Simulation summary

## α-cristobalite SiO2(101) with 4.9 single silanols per nm², N atom (in C9H23HfN3; bonded to 2 C and Hf) of the adsorbed product of the step O-Hf(NEtMe)3* + H → O-Hf(NEtMe)2(NMeCHMe)* + H2 (earlier: Hf(NEtMe)4 binds at O-H and loses NEtMe as HNEtMe), coverage 0.61 per nm²
HSE06 ΔSCF on r2SCAN+rVV10 geometries results
remark: its lab check passed, but had no case like this; the product may have lower forms
nitrogen 1s ionisation energy referred to the adsorbate-free surface's vacuum level after calibration against a single measured line: 402.69 eV

## surface-hydroxylated m-HfO$_2$($\bar{1}$11) (2.3 OH_t and 2.3 OH_br per nm²), N atom (in C7H12HfNO; bonded to 2 C and Hf, and to Hf of the surface) of the adsorbed product of the step O-Hf(C5H5)(NMe2)2* + H2O → O-Hf(C5H5)(NMe2)(OH)* + HNMe2 (earlier: HfCp(NMe2)3 binds at O-H and loses NMe2 as HNMe2), 0.76 nm⁻² coverage
r2SCAN ΔSCF on r2SCAN+rVV10 geometries results
remark: its lab check passed, but had no case like this; the product may have lower forms
nitrogen 1s ionisation energy referred to the adsorbate-free surface's vacuum level after calibration against a single measured line: 403.12 eV

## a-Si$_3$N$_4$ with 4.3 NH$_2$ sites and 4.3 NH sites per nm² of surface, N atom (bonded to H and 2 C, and to Si of the surface; donating an H bond to N) of intact adsorbed HNMe2, 0.86 nm⁻² coverage
r2SCAN ΔSCF on r2SCAN+rVV10 geometries results
remark: its lab check passed, but had no case like this; one small patch, and a learned potential made the glass; the surface is metastable, as it has a lower form
nitrogen 1s ionisation energy referred to the adsorbate-free surface's vacuum level after calibration against a single measured line: 404.08 eV
N 1s core-level shift with respect to the substrate line: 3.06 eV
initial-state part of BE(N 1s) − BE(substrate N 1s): 2.46 eV
screening component of the substrate-referenced nitrogen 1s binding-energy shift: 0.60 eV

## a-Al$_2$O$_3$ with F coverage of 7.2 nm⁻², N atom (bonded to 3 Si, and to Al of the surface) of intact adsorbed trisilylamine, 0.90 nm⁻² coverage
r2SCAN ΔSCF on r2SCAN+rVV10 geometries results
remark: its lab check passed, but had no case like this; one small patch, and a learned potential made the glass; the surface is metastable, as it has a lower form
nitrogen 1s ionisation energy referred to the adsorbate-free surface's vacuum level after calibration against a single measured line: 405.29 eV